Formula & Symmetry & Functional & Result & lab value \\
\hline
CoIrPdNi5Si8 & Pm, #6 & r²SCAN & density ρ 7.242 g/cm^3; average nearest-neighbor distance ⟨d_NN⟩ 2.285 Å; length of lattice vector a 7.817 Å; lattice constant b 3.288 Å; length of lattice vector c 7.848 Å; ∠(a, c) of the conventional cell 95.51 deg & - \\
TiGeSi2N4O2 & P1 & GGA-PBEsol & density ρ 3.254 g/cm^3; average nearest-neighbor distance ⟨d_NN⟩ 1.704 Å; length of lattice vector a 5.058 Å; lattice constant b 5.475 Å; length of lattice vector c 5.492 Å; average distance from Ge to its 4 nearest neighbors 1.820 Å & - \\
BiSbNb2Cl16 & C2, #5 & PBE+D3(BJ) & density ρ 3.154 g/cm^3; average nearest-neighbor distance ⟨d_NN⟩ 2.384 Å; length of lattice vector a 12.42 Å; lattice constant b 15.01 Å; length of lattice vector c 7.338 Å; ∠(a, c) of the conventional cell 123.5 deg & - \\
Cs3P2Br9 & P-3m1, #164 & r²SCAN & density ρ 4.077 g/cm^3; average nearest-neighbor distance ⟨d_NN⟩ 2.784 Å; length of lattice vector a 7.702 Å; length of lattice vector c 9.354 Å; average Br nearest-neighbor distance 2.547 Å & - \\
Si4GeCSn2 & Cm, #8 & r²SCAN & density ρ 4.328 g/cm^3; average nearest-neighbor distance ⟨d_NN⟩ 2.206 Å; length of lattice vector a 14.47 Å; lattice constant b 3.869 Å; length of lattice vector c 6.716 Å; ∠(a, c) of the conventional cell 117.5 deg & - \\
Sn3Ge2Si4C3 & Cm, #8 & GGA-PBE & density ρ 4.825 g/cm^3; average nearest-neighbor distance ⟨d_NN⟩ 2.062 Å; length of lattice vector a 14.14 Å; lattice constant b 3.651 Å; length of lattice vector c 9.078 Å; ∠(a, c) of the conventional cell 107.4 deg & - \\
Au2Ag7InSn2 & Amm2, #38 & GGA-PBEsol & density ρ 11.19 g/cm^3; average nearest-neighbor distance ⟨d_NN⟩ 2.879 Å; length of lattice vector a 9.373 Å; lattice constant b 3.021 Å; length of lattice vector c 15.74 Å; average distance from Sn to its 12 nearest neighbors 3.016 Å & - \\
TaNb2V3N6 & P31m, #157 & GGA-PBEsol & density ρ 7.202 g/cm^3; average nearest-neighbor distance ⟨d_NN⟩ 1.892 Å; length of lattice vector a 5.312 Å; length of lattice vector c 5.695 Å; average distance from Nb to its 4 nearest neighbors 2.084 Å; average distance from Ta to its 4 nearest neighbors 2.055 Å & - \\
A15 trichromium silicide & - & r²SCAN & density ρ 6.834 g/cm^3; average nearest-neighbor distance ⟨d_NN⟩ 2.302 Å; length of lattice vector a 4.472 Å; average distance from Cr to its 14 nearest neighbors 2.599 Å & density = 6.5 g/cm³ (A15), a = 4.556 Å (A15) \\
In2GaB3N3P3 & P31m, #157 & GGA-PBE & density ρ 4.824 g/cm^3; average nearest-neighbor distance ⟨d_NN⟩ 1.815 Å; length of lattice vector a 5.752 Å; length of lattice vector c 5.607 Å; average distance from In to its 3 nearest neighbors 2.169 Å & - \\
BiSbScFeO6 & R3, #146 & GGA-PBEsol & density ρ 6.711 g/cm^3; average nearest-neighbor distance ⟨d_NN⟩ 2.026 Å; length of lattice vector a 5.658 Å; length of lattice vector c 14.12 Å; average distance from Bi to its 6 nearest neighbors 2.395 Å; average distance from Sb to its 6 nearest neighbors 2.345 Å & - \\
Zn2Cd2SSeTe2 & Pm, #6 & GGA-PBEsol & density ρ 5.523 g/cm^3; average nearest-neighbor distance ⟨d_NN⟩ 2.526 Å; length of lattice vector a 7.382 Å; lattice constant b 4.238 Å; length of lattice vector c 14.06 Å; ∠(a, c) of the conventional cell 99.47 deg & - \\
PbGeCl4 & C2/m & GGA-PBE & density ρ 4.367 g/cm^3; average nearest-neighbor distance ⟨d_NN⟩ 2.885 Å; average distance from Ge to its 8 nearest neighbors 2.905 Å & - \\
RuCoPd2Si8 & R-3m & GGA-PBE & density ρ 5.490 g/cm^3; average nearest-neighbor distance ⟨d_NN⟩ 2.395 Å; length of lattice vector a 3.951 Å; length of lattice vector c 40.09 Å; average distance from Pd to its 8 nearest neighbors 2.502 Å & - \\
TiCo2InN & P4/mmm & GGA-PBEsol & density ρ 8.095 g/cm^3; average nearest-neighbor distance ⟨d_NN⟩ 2.117 Å; average distance from Ti to its 2 nearest neighbors 1.994 Å; average distance from Co to its 2 nearest neighbors 1.946 Å & - \\
Bi4AsSe4Br & C2/m, #12 & PBE+D3(BJ) & density ρ 7.635 g/cm^3; average nearest-neighbor distance ⟨d_NN⟩ 2.889 Å; length of lattice vector a 18.97 Å; lattice constant b 4.146 Å; length of lattice vector c 7.271 Å; ∠(a, c) of the conventional cell 96.39 deg & - \\